Calculated properties

Q: What does DFT (PBEsol) give for Y3Zr3Sb2As4 (P-1)?
A: The cell volume per atom is 23.0 Å³ per atom.

Task: estimate the HSE06 hybrid DFT result for Ti6WO12 (R-3).
Answer: cell volume per atom 10.5 Å³ per atom